DFT results

crystal; system; method; remark; Bader charge of H [e]
interstitial H in amorphous In-Zn oxide (In:Zn = 1:1); charge 0, with H bonded to Zn at 1.72 Å, Zn at 1.78 Å, In at 2.43 Å, and 2.49 Å from the nearest O; r²SCAN; a learned potential made the glass; -0.31
interstitial H in amorphous InGaZnO4 (cooled at 3 K/ps); charge 0, with H bonded to Zn at 1.81 Å, Zn at 1.88 Å, and 2.45 Å from the nearest O; r²SCAN; a learned potential made the glass; -0.18